Computed values

Compound; System; Functional; Remark; Reverse activation barrier from the separately adsorbed products [eV]
SiCl₄* dissociation into SiCl₃* and Cl* on the Si-terminated (112) surface of tetragonal MoSi₂ with 7.3 preadsorbed N atoms per nm²; lateral cell area: 1.24 nm²; RPBE//rev-vdW-DF2; "the surface itself rearranges; the layer rearranges into a lower form than its reference; the layer has a lower arrangement that the search missed; may include a further rebuilding of the surface"; 1.74
the reaction CH3CH2OH* + F* → CH3CH2O* + HF* on Mo(110) precovered with 10.7 F per nm²; 1.12 nm² cell; rev-vdW-DF2; "this method missed its lab check on clean surfaces' barriers; an adsorbed state may be short-lived; the layer has a lower arrangement that the search missed"; 0.80
bond-breaking step Si₂H₆* → SiH₃SiH₂* + H* on oxygen-precovered ruthenium (0001), 11.8 O nm⁻²; lateral cell area: 1.02 nm²; optB88-vdW//rev-vdW-DF2; the same calculation in rev-vdW-DF2 missed its lab check on clean surfaces' barriers; 0.61
Rh(CO)₄_ads → Rh(CO)₃_ads + CO_ads on the Rh(111) slab (areal density of preadsorbed CO = 4.0 nm⁻²); lateral cell area: 1.01 nm²; RPBE//rev-vdW-DF2; -; 0.26
the reaction H2O* → OH* + H* on Al/Ni-terminated NiAl(110) precovered with 10.7 O per nm²; 0.94 nm² cell; RPBE//rev-vdW-DF2; "the surface itself rearranges; an adsorbed state may be short-lived; the barrier may be too high, as the path starts above the reactants' lowest state"; 1.34
surface reaction SiH₃Cl(ad) → SiH₂Cl(ad) + H(ad) on the Si termination of C54-TiSi₂(111) in the presence of 17.6 preadsorbed Ti atoms per nm²; lateral cell area: 1.36 nm²; r2SCAN+rVV10//rev-vdW-DF2; "the same calculation in rev-vdW-DF2 missed its lab check on clean surfaces' barriers; the program warned about an electronic state; an adsorbed state may be short-lived; the path may rise further; only an estimate, as no saddle converged; a reactant or product has no intact minimum; further bonds break past the saddle"; 3.20